DFT results

According to HSE06, an N atom (bonded to 4 Ga at 1.86 to 2.01 Å; 3.2 Å from the defect's centre; 6.1 Å into the GaN from the interface at the N face (000-1) of GaN) at an N vacancy (charge +3; 6.2 Å into the GaN from the interface at the N face (000-1) of GaN) in a stack of coherent epitaxial film of Al$_{0.25}$Ga$_{0.75}$N on the (0001) surface of GaN (remark: one small model of the interface; the alloy is an ordered stand-in) has an intrinsic-atomic-orbital (IAO) charge of N (ground state) of -0.84 e.

At the HSE06 level, an added N atom (bonded to 2 O at 1.32 to 1.40 Å with an angle of 107°; 6.0 Å into the amorphous InGaZn4O7 from the interface) at N on O's site with added H (charge +5; spin moment 1 μB; 6.7 Å into the amorphous InGaZn4O7 from the interface) in a stack of a-Al$_{2}$O$_{3}$/a-InGaZn$_{4}$O$_{7}$ stack (remark: one small model of the interface; includes a wider rearrangement of the stack; an unsure alignment; atoms move off their sites) shows an intrinsic-atomic-orbital (IAO) charge of N (ground state) of 0.05 e.

According to HSE06, an N atom (bonded to 1 Si at 1.71 Å and 3 Ga at 2.00 to 2.13 Å; bonded to the added Si; 1.5 Å into the GaN from the interface at the Ga face (0001) of GaN) at a Ga dangling bond (backed by three N) with Si in place of the Ga (charge +2; 1.4 Å into the GaN from the interface at the Ga face (0001) of GaN) in a stack of Al2SiO5 on GaN(0001) (remark: one small model of the interface) has an intrinsic-atomic-orbital (IAO) charge of N (ground state) of -0.91 e.

At the HSE06 level, an N atom (bonded to 2 Si at 1.73 to 1.77 Å and 1 Ga at 1.92 Å; 2.5 Å from the defect's centre; 1.2 Å into the amorphous Si3N4 from the interface at the Ga face (0001) of GaN) at an N vacancy (charge -1; 3.4 Å into the amorphous Si3N4 from the interface at the Ga face (0001) of GaN) in a stack of Si$_{3}$N$_{4}$/GaN (polar faces) (remark: one small model of the interface) shows an intrinsic-atomic-orbital (IAO) charge of N (ground state) of -1.04 e.

At the HSE06 level, an added N atom (bonded to 3 Si at 1.83 to 1.86 Å; 1.0 Å into the Si from the interface) at a Si dangling bond (backed by three Si) with N in place of the Si (charge 0; 1.0 Å into the Si from the interface) in a stack of HfO$_{2}$ on (001) silicon (remark: one small model of the interface) shows an intrinsic-atomic-orbital (IAO) charge of N (ground state) of -0.98 e.

At the HSE06 level, an N atom (bonded to 3 Si at 1.69 to 1.79 Å; 4.5 Å from the defect's centre; 0.7 Å into the amorphous Si2N2O from the interface) at an N vacancy (charge -1; 3.2 Å into the amorphous Si2N2O from the interface) in a stack of Si$_{2}$N$_{2}$O on (001) silicon (remark: one small model of the interface) shows an intrinsic-atomic-orbital (IAO) charge of N (ground state) of -1.12 e.